{"compound": "monoclinic ZrO2", "space_group": "P21/c", "system": "Al on Zr's site next to Y on Zr's site, charge -1, spin 1/2, about C1 symmetry, nucleus: Zr with 7 O at 2.03 to 2.35 Å, 2.17 Å from the atom with the most spin", "method": "r2SCAN on HSE06 geometries", "remark": "this charge is never the stable one; the isotropic part is numerically unsure by about 3 MHz; the isotropic part lacks core polarization; in a test radical the isotropic part was over 25% off the all-electron value", "⁹¹Zr isotropic hyperfine coupling constant [MHz]": 11.0}